With GGA-PBEsol, we obtain for SrPtF (space group R$\bar{3}$m) an isotropic shear modulus μ (Hill approximation) of 31.96 GPa, a polycrystalline Young's modulus (Hill) of 85.29 GPa, a second-order elastic constant C$_{11}$ of 162.9 GPa, a second-order elastic constant C$_{12}$ of 99.21 GPa, a second-order elastic constant C$_{13}$ of 38.33 GPa and a second-order elastic constant C$_{33}$ of 122.5 GPa. With PET-OMat-S (machine-learned potential), we obtain for Y$_{3}$ScC$_{2}$Se$_{2}$ (space group P3m1) an isotropic shear modulus μ (Hill approximation) of 68.78 GPa, a polycrystalline Young's modulus (Hill) of 167.8 GPa, a second-order elastic constant C$_{11}$ of 187.3 GPa, a second-order elastic constant C$_{12}$ of 56.19 GPa, a second-order elastic constant C$_{13}$ of 51.26 GPa and a second-order elastic constant C$_{33}$ of 208.0 GPa.